Simulation summary

| formula | symmetry | case | method | remark | result |
|---|---|---|---|---|---|
| orthorhombic Re3Al5 | Cmmm, no. 65 | - | optB88-vdW | - | density of states within about 0.4 eV of the Fermi level 0.759 states/eV per atom |
| α-Nb2C | Pnma, no. 62 | - | PBEsol | - | density of states within about 0.4 eV of the Fermi level 0.475 states/eV per atom |
| monoclinic Ge5C7 | Cm, no. 8 | -1.2% biaxial strain in the (001) plane | LDA | - | density of states within about 0.4 eV of the Fermi level 0.163 states/eV per atom; mean in-plane stress, positive in tension -4.899 GPa |
| monoclinic TaNiPt | C2/m, no. 12 | at 6 GPa | BLYP | doubtful: the average over energy may be far from the value at the Fermi level itself, and can even change the other way | density of states within about 0.4 eV of the Fermi level 0.500 states/eV per atom |